crystal & symmetry & method & remark & result & observed \\
\hline
Ca2 Cr1 O6 Zr1 & P2₁/c & r2SCAN+U & - & mean spins with what they induce (Cr) 2 μB & - \\
Al2 Ba3 Si1 Sn1 & Imm2 & DFT (r2SCAN) & - & calculated band gap 0.00 eV & - \\
CsLiCdBr4 & P21/m & r2SCAN+rVV10 shifted to the HSE06 gap & - & refractive index at long wavelengths 1.79; electronic permittivity 3.20; refractive index at 589 nm 1.83; birefringence at long wavelengths 0.059; birefringence at 589 nm 0.067; Abbe number 29 & - \\
Ba1 F4 Pb1 & P4/mmm & DFT (r2SCAN) & - & mean Bader basin volume (Ba) 23.8 Å³; mean Bader basin volume (Pb) 21.4 Å³; mean Bader basin volume (F) 15.8 Å³ & - \\
B1 Ir1 Pt1 & P2₁/m & DFT (r2SCAN) & - & interband ε2 (3 eV) 11; interband ε2 (5 eV) 8.4 & - \\
Bi1 La1 O7 Ru2 & Imma & DFT (r2SCAN) & - & field gradient Vzz (La) -18.0 ×10²¹ V/m²; field gradient's asymmetry (La) 0.42; quadrupole coupling size (La) 89.6 MHz; highest NQR line (La) 18.8 MHz; field gradient Vzz (Bi) -11.9 ×10²¹ V/m²; field gradient's asymmetry (Bi) 0.20 & - \\
Br12 Hg1 Mn5 & C2/m & r2SCAN+U+rVV10 & - & calculated band gap 2.49 eV & - \\
W5Ir6Pt & Immm & DFT (r2SCAN) & - & states at the Fermi level 0.48 per eV per atom & - \\
Ti3 Zn7 & C2/m & DFT (r2SCAN) & - & log moment slope with log volume 7.91; hydrostatic bulk modulus 108 GPa & - \\
F8 Pu2 Zn1 & C2/m & r2SCAN+U & - & electrons per atom (filled shells, F 2p) 5.6; band centre from the valence band top (filled shells, F 2p) -5.40 eV & - \\
Rb3 Se2 Te2 V1 & Fmm2 & r2SCAN+rVV10 & - & formation energy -1.06 eV per atom & - \\
Bi8 Te3 & R3̄m & r2SCAN+rVV10 & metallic, and in good metals electrons carry most of the heat & bulk over shear modulus 1.80; longitudinal sound speed 2.63 km/s; transverse sound speed 1.49 km/s; mean sound speed 1.65 km/s; Debye temperature 150 K; minimum lattice thermal conductivity 0.29 W/(m K) & - \\
Ni15GaAl4 & P4/mmm & DFT (r2SCAN) & - & electrons per atom (filled shells, Al 3p) 2.4; band centre from the Fermi level (filled shells, Al 3p) -4.36 eV & - \\
Mg8 Pd1 & I4/mmm & DFT (r2SCAN) & - & electrons per atom (filled shells, Pd 4d) 9.7; band centre from the Fermi level (filled shells, Pd 4d) -3.27 eV & - \\
C3 N3 V8 Zn2 & P3̄m1 & DFT (r2SCAN) & - & formation energy -0.76 eV per atom & - \\
Ge4 Ir3 Ru1 Y2 & P4̄m2 & DFT (r2SCAN) & - & plasma frequency 4.04 eV; rms Fermi velocity 4.98 ×10⁵ m/s; resistivity times mean free path 16.2 ×10⁻¹⁶ Ω m²; lowest plasma frequency 2.18 eV; highest plasma frequency 4.70 eV; resistivity times mean free path along best axis 12.2 ×10⁻¹⁶ Ω m² & - \\
ordered CoGa₀.₇₅Al₀.₂₅ & P4/mmm & DFT (r2SCAN) & - & field gradient Vzz (Al) 0.57 ×10²¹ V/m²; field gradient's asymmetry (Al) 0.00; quadrupole coupling size (Al) 2.03 MHz; highest NQR line (Al) 0.608 MHz & - \\
Zr2SbAs & P63/mmc & DFT (r2SCAN) & - & field gradient Vzz (Zr) -2.40 ×10²¹ V/m²; field gradient's asymmetry (Zr) 0.00; quadrupole coupling size (Zr) 10.2 MHz; highest NQR line (Zr) 3.07 MHz; field gradient Vzz (Sb) -3.85 ×10²¹ V/m²; field gradient's asymmetry (Sb) 0.00 & - \\
I2 Li5 N1 & Immm & r2SCAN shifted to the HSE06 gap & - & refractive index at 589 nm (along a) 2.01; refractive index at 589 nm (along b) 2.05; refractive index at 589 nm (along c) 2.02 & - \\
Ba1 Ga1 Nb1 O5 & C2/c & hybrid DFT (HSE06) & - & calculated band gap 4.44 eV & - \\
Ga5 Ni13 & C2/m & DFT (r2SCAN) & - & resistivity times mean free path along worst axis 24.6 ×10⁻¹⁶ Ω m²; spin polarisation of current -3 % & - \\
wurtzite GaAs & P6₃mc & DFT (r2SCAN) & - & bulk over shear modulus 1.53; longitudinal sound speed 5.05 km/s; transverse sound speed 2.99 km/s; mean sound speed 3.31 km/s; Debye temperature 348 K; minimum lattice thermal conductivity 0.76 W/(m K) & GaAs (F-43m): longitudinal speed of sound 5.24 km/s, transverse speed of sound 3.35 km/s (300 K); GaAs (zinc blende, F-43m): Debye temperature 360 K (calorimetric) \\
In1 La3 Zn2 & P4/mmm & DFT (r2SCAN) & - & volume 27.9 Å³ per atom & - \\
Ca2 S4 Zr1 & Pbam & r2SCAN shifted to the HSE06 gap & - & calculated onset above band gap 0.41 eV; onset of direct absorption at 10 per μm 3.01 eV; direct absorption at 589 nm 0.00 per μm; efficiency of an ideal solar cell 0.5 μm thick by direct absorption 10.8 % & - \\
Ta2CrFe & Cmcm & DFT (r2SCAN) & - & electrons per atom (filled shells, Ta 5d) 4.0; band centre from the Fermi level (filled shells, Ta 5d) -2.33 eV; electrons per atom (filled shells, Cr 3d) 5.1; band centre from the Fermi level (filled shells, Cr 3d) -2.02 eV; electrons per atom (filled shells, Fe 3d) 6.8; band centre from the Fermi level (filled shells, Fe 3d) -2.40 eV & - \\
C2H4N6O4 & P-1 & r2SCAN+rVV10 shifted to the HSE06 gap & - & onset of direct absorption at 1 per μm 3.88 eV; calculated onset above band gap 0.02 eV; onset of direct absorption at 10 per μm 3.90 eV; direct absorption at 589 nm 0.00 per μm; efficiency of an ideal solar cell 0.5 μm thick by direct absorption 0.1 % & - \\
MgI₂·8H₂O & Cmce & r2SCAN+rVV10 & - & electron mass (along a) 0.40 m_e; electron mass (along c) 0.40 m_e; electron mass (along b) 0.43 m_e & - \\
Mg17 Sr2 & R3̄m & DFT (r2SCAN) & - & interband ε2 (3 eV) 3.7; interband ε2 (5 eV) 0.93 & - \\
RbLiReBr6 & P-31c & r2SCAN+rVV10 shifted to the HSE06 gap & - & onset of direct absorption at 1 per μm 2.97 eV; calculated onset above band gap 0.12 eV; onset of direct absorption at 10 per μm 3.74 eV; direct absorption at 589 nm 0.00 per μm; efficiency of an ideal solar cell 0.5 μm thick by direct absorption 3.9 % & - \\
NaAuH3 & P-1 & r2SCAN+rVV10 & - & energy above hull 38 meV/atom; cohesive energy 2.52 eV/atom; density 5.65 g/cm³; formation energy with spin-orbit coupling -0.127 eV/atom & - \\
Ba3 P3 Sn1 & Pnma & r2SCAN+rVV10 & - & mean Bader basin volume (Ba) 28.7 Å³; mean Bader basin volume (Sn) 24.8 Å³; mean Bader basin volume (P) 36.3 Å³ & - \\
Fe1 Nb1 O6 Ti1 & P4₂nm & r2SCAN+U & - & electrons per atom (filled shells, O 2p) 5.0; band centre from the valence band top (filled shells, O 2p) -2.73 eV & - \\